Calculated properties

[r2SCAN+rVV10] Pt2 S1 Se3 (space group P2/m), freestanding sheet, 2 layers (remark: doubtful): DOS near EF (about ±0.2 eV) = 0.100 states/eV per atom
[DFT (PBE)] YRu2Si2 (space group I4/mmm), (100) surface, 6.2 Å film: DOS near EF (about ±0.2 eV) = 0.673 states/eV per atom
[revPBE] face-centered cubic cobalt metal, (001) facet, 7.0 Å film: DOS near EF (about ±0.2 eV) = 1.211 states/eV per atom, spin polarisation near the Fermi level = -75.09 %, highest spin moment of any atom = 1.866 μB
[DFT (PBEsol)] hcp elemental manganese, (0001) facet, 8.0 Å film (remark: doubtful): DOS near EF (about ±0.2 eV) = 0.995 states/eV per atom
[DFT (PBE)] copper, slab model of the (111) surface, about 8 Å thick: DOS near EF (about ±0.2 eV) = 0.338 states/eV per atom
[DFT (r2SCAN)] Mn1 Pt3, slab model of the (111) surface, about 9 Å thick: DOS near EF (about ±0.2 eV) = 0.833 states/eV per atom, spin polarisation near the Fermi level = -8.90 %, highest spin moment of any atom = 4.172 μB
[BLYP] Si2 Ti1 Zr1 (space group Pmc21), (010) facet, 15.4 Å film: DOS near EF (about ±0.2 eV) = 0.625 states/eV per atom
[RPBE] titanium monosilicide (space group Cmmm): DOS near EF (about ±0.2 eV) = 0.592 states/eV per atom, ⟨vF⟩ = 4.482 10⁵ m/s